First-principles data

SOGGA gives ScIn2YN4 (Pmm2) a hole conductivity effective mass (directional harmonic mean) of 1.314 m0, a shear modulus (VRH average) of 36.86 GPa, a modulus of elasticity (Hill average) of 101.2 GPa, an isotropic Poisson ratio (VRH) of 0.373 and a longitudinal wave speed cL in a polycrystal of 5.708 km/s.